We ran DD-r2SCAN on interstitial Al (Al_i) in sapphire (Al2O3) (net spin 0 μB at charge -1 and 1 μB at charge -2, in a metastable form at charge -1) (remark: a lower electronic state was found; from an extrapolated curve; such values missed their lab check) and found that its Franck–Condon shift d_FC in charge state -2, from the geometry of charge state -1 is 2.74 eV and its Huang-Rhys parameter for charge state -2, from the relaxed geometry of charge state -1 is 49.

When a complex of N replacing O and Ta replacing Hf (N_O–Ta_Hf) in monoclinic HfO2 (P21/c, #14) (on the O site with 3 Hf neighbours at a mean 2.08 Å, net spin 0 μB at charge +2 and 1 μB at charge +1) is calculated with DD-r2SCAN (remark: one charge is never the lowest (negative U); a lower electronic state was found; such values missed their lab check), the Franck–Condon shift d_FC in charge state +2, from the geometry of charge state +1 is 2.21 eV and the Franck–Condon shift d_FC in charge state +1, from the geometry of charge state +2 is 3.96 eV.